Simulation summary

Q: What does PBEsol give for Ru48Al12O40 in amorphous form (melt-quench model) (remark: its elements have begun to separate, so it may depend on the cell's size; a learned potential made the glass)?
A: The typical distance from Al to the nearest Al is 2.82 Å, the typical distance from Al to the nearest O is 1.77 Å, the typical distance from Al to the nearest Ru is 3.17 Å, the typical distance from O to the nearest O is 2.54 Å, the typical distance from O to the nearest Ru is 2.01 Å and the typical distance from Ru to the nearest Ru is 2.49 Å.